| crystal | space group | method | result |
|---|---|---|---|
| Co1 Hf1 Zr1 | Fddd | DFT (r2SCAN) | sizes of spin moments (with spin-orbit coupling, Co) 0.67 μB |
| Cl6 Os1 Tl2 | I4/mmm | r2SCAN+rVV10 | sizes of spin moments (with spin-orbit coupling, Os) 1.01 μB |
| Mg1 Ni6 Sn1 | P-6m2 | DFT (r2SCAN) | sizes of spin moments (with spin-orbit coupling, Ni) 0.39 μB |
| K1 Mn1 Sc1 Te3 | Cmcm | r2SCAN+rVV10 | sizes of spin moments (with spin-orbit coupling, Mn) 4.17 μB |